an interstitial H atom close to the interface of amorphous SiO₂ with single-layer MoS₂ (amorphous SiO₂ layer, 5.1 Å away from interface 2, bonded to 1 oxygen when the charge is +1 and to 1 silicon when it is -1) was studied in r2SCAN+rVV10 (remark: one site in one model; shallow levels aren't counted; its depth differs with its charge), where its stable charge with the Fermi level at the VBM of monolayer MoS2 equals 1 e and its stable charge with the Fermi level at the CBM of monolayer MoS2 equals -1 e.